Calculated properties

interstitial H at the coincidence interface of tetragonal MoSi2(110) with Ti-terminated TiN(111), one solute atom per 0.71 nm², matched at 4:9 surface cells, rotated by 0.1°, TiN strained by 0.9% and 0.6%
functional: DFT (r2SCAN)
remark: not checked against measurements; an idealized interface, with no sites tried inside the TiN; the conductor would break within itself first
free-surface segregation energy from an interstitial site in bulk MoSi2 (negative if bound), solute on the MoSi2 fracture surface: -1.59 eV

interstitial B at the coincidence interface of tetragonal MoSi2(110) with β-Si3N4(0001), solute coverage 1 atom per 0.53 nm², 3:1 coincidence cell, 29.9° rotation, Si3N4 strained 3.1% and 2.8%
functional: DFT (r2SCAN)
remark: not checked against measurements; an idealized interface, with no sites tried inside the Si3N4; the fracture surfaces are metastable; may not be fully relaxed; includes a transfer of charge that parted faces wouldn't have
free-surface segregation energy (interstitial, bulk MoSi2 reference, solute on the Si3N4 fracture face, negative = binding): -2.48 eV